DFT results

r²SCAN gives ordered RhGe$_{0.5}$Si$_{0.5}$ [No. 11] a mean Rh Bader volume of 16.6 Å³, a mean Ge Bader volume of 13.5 Å³ and a mean Si Bader volume of 10.8 Å³.